DFT-PBEsol run on CuZrGe2 (space group P4/nmm) finished: basal-plane ρ_e-ph at 300 K = 19.20 μΩ cm, phonon-limited resistivity along the c axis at 300 K = 35.35 μΩ cm, electron-phonon coupling constant λ = 0.418, electron mean free path (EMFP) at 300 K = 7.051 nm
HISS run on GaIn4P2Sb3 (space group R3m) finished: atomic volume = 29.3 Å^3/atom
DFT-r2SCAN run on PtAu3 (space group I4/mmm) finished: room-temperature resistivity = 2.7 μΩ cm
OFR2 run on PtTiTe4 (space group P-3m1) finished: D(E) averaged from about 0.2 eV below to about 0.2 eV above E_F = 0.434 states/eV per atom
DFT-r2SCAN run on rock-salt CaO (space group Fm-3m), +1% biaxial strain in the (110) plane finished: calculated density = 3.300 g cm⁻³, average nearest-neighbour interatomic distance = 2.410 angstrom, distance from oxygen to the closest atom in its first coordination shell = 2.410 angstrom, distance from oxygen to the furthest atom in its first coordination sphere = 2.429 angstrom, ε_⊥ (normal to the (110) plane) = -0.544 % [experiment: unstrained CaO (rock salt, Fm-3m): density 3.346 g/cm³ (298 K, X-ray density)]
DFT-PBEsol run on HfSn2GeO8 (space group Cmmm) finished: ΔE_f = -2.20 eV per atom
DFT-PBEsol run on AlGa3InSb5 (space group R3m) finished: atomic volume = 29.9 Å^3/atom
DFT-r2SCAN run on InSe (space group I4/mmm) finished: calculated density = 4.914 g cm⁻³, average nearest-neighbour interatomic distance = 2.786 angstrom, length of lattice vector a = 5.102 angstrom, lattice constant c = 10.06 angstrom, mean distance between the selenium site and the 4 closest atoms = 2.788 angstrom [experiment: InSe (phase not stated): density 5.55 g/cm³]
DFT-PBEsol run on TaNbCN (space group P-3m1) finished: room-temperature resistivity = 42.4 μΩ cm
vdW-DF3-opt2 run on Ga3AlN4 (space group P3m1), +2.4% biaxial strain in the (0001) plane, other dimensions held finished: E_strain = 17.60 meV per atom, average in-plane stress (σ_xx + σ_yy)/2 (tensile > 0) = 10.01 GPa
PET-OMAD-S (machine-learned potential) run on MgAgP (space group P4/nmm) finished: elastic stiffness c44 = 32.55 GPa, polycrystalline Poisson's ratio ν (Hill average) = 0.323, polycrystalline longitudinal elastic wave velocity v_l = 5.016 km/s, transverse acoustic velocity v_T in polycrystalline form = 2.563 km/s, θ_D^el = 330.7 K
DFT-r2SCAN run on HgCd2MgS4 (space group I-42m), -0.5% biaxial strain in the (001) plane (remark: without LO-TO splitting) finished: highest Γ-point phonon frequency = 348 cm-1
DFT-PBEsol run on IrHfLiSi (space group F-43m) finished: atomic volume = 14.4 Å^3/atom
r2SCAN-L run on CuAgYSi2 (space group I-4m2) finished: ΔE_f = -0.41 eV per atom
r2SCAN+SOC run on Pt2ZrS2Se4 (space group Cm) (remark: doubtful: it includes the strain energy of another functional's geometry) finished: ΔE_f = -0.82 eV per atom
DFT-HSE06 run on ordered Mg0.4Zn0.6O (space group I-4m2), -2% biaxial strain in the (001) plane finished: calculated band-gap energy = 3.10 eV [experiment: Mg0.4Zn0.6O (alloy, wurtzite, P63mc): optical gap 4.35 eV (film, 298 K, approximate, excitonic absorption edge, barrier layers, optical transmittance)]